| Formula | Space group | System | Functional | Remark | Result |
|---|---|---|---|---|---|
| palmierite-type Ba3Nb2O8 | - | under biaxial strain of -2.4% in the (0001) plane, other dimensions fixed | r²SCAN | - | mean distance to the nearest neighbour 2.019 Å; shortest distance from Nb to its first shell of neighbours 1.838 Å; longest distance from Nb to its first shell of neighbours 1.842 Å |
| Ta4Mo | C2/m | - | PET-OMAD-S (machine-learned potential) | - | formation energy -0.05 eV per atom |
| MnCuGa | P63/mmc | - | vdW-DF | - | net magnetic moment 0.95 μB per atom |
| BeSTe2Zn2 | P6_3mc, hexagonal | (11-20) biaxial strain, ε = +3% | HSE | - | volume 24.7 Å³ per atom |
| BaGa3Si | I4mm, tetragonal | - | MS2 | - | density of states within about 0.4 eV of the Fermi level 0.263 states/eV per atom |
| BCl2KO3Zn2 | R32, rhombohedral | - | N12 | - | lowest optical phonon at the zone centre (negative if imaginary) 47.80 cm⁻¹; mean electronic relative permittivity 2.357; long-wavelength refractive index (mean over directions) 1.535; birefringence (extraordinary less ordinary index) -0.003 |
| CuK4O2RbSe | P4/mmm, tetragonal | - | MGGAC | - | mean electron effective mass 1.28 electron masses |
| Ag2Cl6Hf | R-3, rhombohedral | - | r²SCAN | - | hole mass (harmonic mean over directions) 2.342 m_e |
| B2 AlNi | Pm-3m, cubic | applied [110]–[001] shear of +4.5% | LDA | without LO-TO splitting | highest zone-center phonon frequency 343 cm⁻¹ |
| F4K2Pt | P4/mmm, tetragonal | - | r²SCAN | doubtful | mean electron effective mass 2.18 electron masses |
| Al2As3Ga | C222, orthorhombic | - | GGA-PBEsol | - | bulk modulus 71 GPa |
| CuRh2Sc | P4/mmm, tetragonal | - | BEEF-vdW | - | formation energy -0.55 eV per atom |
| ordered Fe5Si0.5Ge0.5 | C2/m, monoclinic | - | r²SCAN | - | density of states within about 0.4 eV of the Fermi level 0.566 states/eV per atom; spin polarisation near the Fermi level -37.42 %; largest spin moment on one atom 2.770 μB |
| In6Ir | P4/mmm, tetragonal | - | mBEEF | doubtful: it includes the strain energy of another functional's geometry | formation energy -0.06 eV per atom |
| ordered Hg0.5Zn0.5Se | Cm, monoclinic | - | Stillinger-Weber (force field) | - | lowest optical phonon at the zone centre (negative if imaginary) 50.95 cm⁻¹ |
| GaNb8 | Fmmm, orthorhombic | - | GGA-PBEsol | - | lowest optical phonon at the zone centre (negative if imaginary) 85.68 cm⁻¹ |
| Mg2Pd3Sb | P-3m1, trigonal | (0001) biaxial strain, ε = +2.4% | HSEsol | - | calculated band gap 0.00 eV |
| Al5MoTi2 | Pmmm, orthorhombic | - | PET-OMAD-S (machine-learned potential) | - | shear modulus (Hill average) 77.51 GPa; Young's modulus (Hill average) 191.5 GPa; Poisson's ratio (Hill average) 0.235; longitudinal speed of sound in a polycrystal 7.100 km/s; transverse speed of sound in a polycrystal 4.176 km/s; elastic Debye temperature 555.6 K |
| Ag3Mn3O4 | R-3m, rhombohedral | - | PET-OMat-S (machine-learned potential) | not the ground state | elastic constant C11 60.57 GPa; elastic constant C12 47.64 GPa; elastic constant C13 8.50 GPa; elastic constant C33 30.11 GPa; elastic constant C44 0.54 GPa |
| MoPdTa2 | Fm-3m, cubic | in the unit cell of Hf2MoPd | r²SCAN | - | mean distance to the nearest neighbour 2.851 Å; mean distance from the Ta site to its 8 nearest neighbours 2.851 Å |
| Co2Cu3NiSn6 | R-3, rhombohedral | at 16 gigapascals | r2SCAN+SOC | - | density of states within about 0.4 eV of the Fermi level 0.456 states/eV per atom |
| Cu2LaMg | Fm-3m, cubic | (111) biaxial strain, ε = +2.4% | HSE12s | without LO-TO splitting | highest zone-center phonon frequency 219 cm⁻¹ |
| Ba2HfS2Se2 | I4/mmm, tetragonal | - | r²SCAN | doubtful | hole mass (harmonic mean over directions) 0.636 m_e |
| CdNaRbSe2 | I-4m2, tetragonal | - | RS-DDH | - | calculated band gap 2.29 eV |